First-principles data

r²SCAN gives Ni3C in R-3c a volume of 9.6 Å³ per atom.